Calculated properties

Crystal & Space group & Method & Result \\
\hline
triclinic CuMgOF2 & P1 & r²SCAN & maximum on-site magnetic moment 0.62 μ_B; spontaneous magnetization 0.00 T; abs(P(E_F)) 32 % \\
MnFeO2(OH) & Pna21 & r2SCAN+U+rVV10 & maximum on-site magnetic moment 4.18 μ_B; spontaneous magnetization 0.00 T; lowest energy among non-FM spin configurations, referenced to FM -148.3 meV per magnetic atom \\